## Cl6 Sn2 Zn1 [No. 1]
r²SCAN results
theoretical Eg^dir: 3.53 eV

## K3 S3 Sb1 Se1 [No. 161]
r2SCAN+rVV10 results
K0: 19 GPa

## Ti2O3 [C2/c]
r2SCAN+U with independent particles and r2SCAN+U's gap results
spread in the absorption edge across light polarizations: 0.14 eV
high-frequency dielectric constant ε∞ in the independent-particle approximation: 6.86
absorption coefficient at 589 nm: 17.10 per μm
theoretical maximum solar cell efficiency for a film 30 nm thick: 10.6 %
expt.: Ti2O3 (R-3c): electronic permittivity 31.2 (in the basal plane, IR reflectance oscillator fit)

## B1 C1 Cu1 F4 N2 O1(31-1) surface [No. 8]
r2SCAN+U+rVV10 results
surface formation energy: 0.12 J/m2

## Fe3 Mg2 N8 Si3 [No. 81], double counting: fixed, bands: r2scan, kelvin: 600
r2SCAN+DMFT at 600 K with a fixed double counting results
remark: sensitive to the assumed scattering
DMFT power factor in the paramagnetic state at 600 K: 0.2 μW/(cm K²)

## C2 Mo2 N2 Nb1 Ta1 [No. 25]
r²SCAN results
r2SCAN electron-phonon resistivity at 300 K in the lowest-resistivity direction: 17.06 micro-ohm cm

## In4 S1 Se2 [No. 58], temperature: 300
r2SCAN+rVV10 results
lattice thermal conductivity along the c axis at 300 K (BTE, r2SCAN): 1.44 W m⁻¹ K⁻¹

## Ba1 La1 N3 Nb2 O3 [No. 146]
r2SCAN with the gap of HSE06, with independent particles results
n_max at 633 nm: 3.81

## Al15Si4 [I-43d]
r²SCAN results
ΔEf: 0.19 eV per atom

## BaCaAg4 [P6/mmm]
r²SCAN results
shear elastic modulus: 17 GPa
Young's modulus (Y): 46 GPa

## Co4 In1 Mn2 Sn1 [No. 166]
r²SCAN results
average volume per atom: 13.2 Å³/atom

## N2 Sr1 Zr1 [No. 166]
TASK results
theoretical energy band gap: 1.14 eV